Simulation summary

RuTiSr2O6 [#87] (+1.6% biaxial strain in the (001) plane) was studied in DFT (PBEsol), where its energy relative to the unstrained cell equals 6.803 meV/atom. Within GFN1-xTB (tight binding), a two-dimensional structure of ordered Mo0.5W0.5S2 (+6% biaxial strain in its plane) is found to have an energy relative to the unstrained cell of 75.17 meV/atom and a mean in-plane stress, positive in tension of 5.935 N/m. LiSbS2 [#166] (+2% uniaxial strain along [11-20]) was studied in DFT (PBEsol), where its energy relative to the unstrained cell equals 2.032 meV/atom and its uniaxial stress, positive in tension equals 1.743 GPa. Within SevenNet-l3i5 (machine-learned potential), NiK2O2 [#139] (-3.6% biaxial strain in the (001) plane) is found to have an energy relative to the unstrained cell of 9.758 meV/atom and a mean in-plane stress, positive in tension of -2.111 GPa. Within DFT (PBE), a sheet of InSe (+1% biaxial strain in its plane) is found to have an energy relative to the unstrained cell of 1.330 meV/atom and a mean in-plane stress, positive in tension of 0.601 N/m. zinc-blende GaN [#216] (+1% biaxial strain in the (110) plane) was studied in GFN1-xTB (tight binding), where its energy relative to the unstrained cell equals 1.597 meV/atom and its mean in-plane stress, positive in tension equals 1.947 GPa. Within DFT (PBE), ordered Cd0.5Zn0.5SnO3 [#146] (+3.38% shear strain between [1-100] and [0001]) is found to have an energy relative to the unstrained cell of 0.979 meV/atom and a shear stress of 0.720 GPa. Within GFN1-xTB (tight binding), SnSi5Ge6 [Pmm2] (+1.5% uniaxial strain along [010]) is found to have an energy relative to the unstrained cell of 1.630 meV/atom and a uniaxial stress, positive in tension of 1.428 GPa. Within PET-MAD-S 1.6 (machine-learned potential), Pt5Ba [#191] (-0.5% biaxial strain in the (11-20) plane) is found to have an energy relative to the unstrained cell of 0.858 meV/atom and a mean in-plane stress, positive in tension of -1.405 GPa. InLaO3 [#167] (-1% uniaxial strain along [0001]) was studied in MACE-MPA-0 (machine-learned potential), where its energy relative to the unstrained cell equals 0.677 meV/atom and its uniaxial stress, positive in tension equals -1.508 GPa. antimonselite (Sb2Se3) (-2.25% biaxial strain in the (100) plane) was studied in MACE-MPA-0+D3(BJ) (machine-learned potential), where its energy relative to the unstrained cell equals 5.165 meV/atom and its mean in-plane stress, positive in tension equals -1.355 GPa. A two-dimensional structure of In2ZnS4 (-1.5% uniaxial strain along a shortest lattice vector) was studied in DFT (LDA), where its energy relative to the unstrained cell equals 1.117 meV/atom and its uniaxial stress, positive in tension equals -1.340 N/m. Within CHGNet 0.3.0+D3(BJ) (machine-learned potential), zinc-blende GaSb [#216] (-4.5% biaxial strain in the (111) plane, other dimensions held) is found to have an energy relative to the unstrained cell of 43.44 meV/atom and a mean in-plane stress, positive in tension of -7.039 GPa. Within Stillinger-Weber (force field), ordered Cd0.25Zn0.75S [#156] (+2.25% shear strain between [0001] and [11-20]) is found to have an energy relative to the unstrained cell of 0.869 meV/atom and a shear stress of 0.584 GPa. Within PET-MAD-S 1.6 (machine-learned potential), HgCd2S2Se [#156] (+0.8% biaxial strain in the (0001) plane) is found to have an energy relative to the unstrained cell of 0.893 meV/atom and a mean in-plane stress, positive in tension of 0.675 GPa. Within DFT (PBEsol), AlY3O6 [#146] (-3.6% uniaxial strain along [11-20]) is found to have an energy relative to the unstrained cell of 9.663 meV/atom and a uniaxial stress, positive in tension of -6.473 GPa.